Calculated properties

Q: What does DFT (PBEsol) give for Sn2Ag3Cu3 in Pm?
A: The crystal density is 9.000 g/cc, the avg. NN distance rNN is 2.585 angstrom, the lattice parameter along the a axis is 6.750 angstrom, the unit-cell parameter b is 3.019 angstrom, the cell parameter along the c axis is 6.806 angstrom and the conventional unit cell angle β is 90.49 degrees.

Task: estimate the DFT (PBEsol) result for BiGaFe3 in R-3m (remark: doubtful: it includes the strain energy of another functional's geometry).
Answer: formation energy from the elements 0.09 eV per atom

Task: estimate the DFT (PBEsol) result for SnZr2HfO8 in Amm2 (sheared by +2.25% between the [001] and [100] axes).
Answer: avg. NN distance rNN 2.046 angstrom, minimum distance from Sn to its nearest neighbors 2.046 angstrom and d_max from Sn to its first coordination shell 2.069 angstrom

Task: estimate the DFT-LDA result for Ti3SiO4 in Imm2.
Answer: density of states N(E) averaged over approximately EF ± 0.2 eV 0.362 states/eV per atom

Task: estimate the DFT (PBE) result for BiScCaTe2Se2 in P2/m (remark: doubtful).
Answer: CBM effective mass 0.46 mₑ

Task: estimate the DFT (PBEsol) result for a sheet of W2SSe3 (+1.6% uniaxial strain in its plane, at right angles to a shortest lattice vector).
Answer: CBM effective mass 0.37 mₑ

Q: What does DFT (r2SCAN) give for HfTaMoSi6 in P2 (+3.6% biaxial strain in the (100) plane)?
A: The density of states N(E) averaged over approximately EF ± 0.2 eV is 0.304 states/eV per atom.

Q: What does DFT (PBEsol) give for BiSbSe3 in R3m (at 8 GPa)?
A: The V/N is 23.1 Å^3/atom.

Task: estimate the vdW-DF-cx result for cubic ZrO2 in Fm-3m (remark: without LO-TO splitting).
Answer: highest optical phonon frequency at Γ 568 1/cm
In the lab, ZrO2 (monoclinic, P21/c) shows a highest zone-centre phonon of 757 cm⁻¹ (highest Raman-active mode, Raman spectroscopy).

Q: What does PBE+D3(BJ) give for ordered BiSbSe0.5Te2.5 in Cm (under uniaxial strain of +1.5% in the [010] direction)?
A: The d_max from Te to its first coordination shell is 3.252 angstrom and the ⟨ε⊥⟩ is -0.507 %.

Task: estimate the DFT (PBEsol) result for a sheet of BiCl3 (+2.4% biaxial strain in its plane).
Answer: strain energy per atom 2.788 meV atom⁻¹ and average in-plane stress (tensile positive) 0.424 N/m

Q: What does r²SCAN+rVV10 give for SnSc2Te4 in R-3m (on the lattice of GeSc2Te4) (remark: doubtful: the gap is so narrow that the bands may be inverted)?
A: The directionally averaged hole effective mass (harmonic mean) is 0.487 mₑ.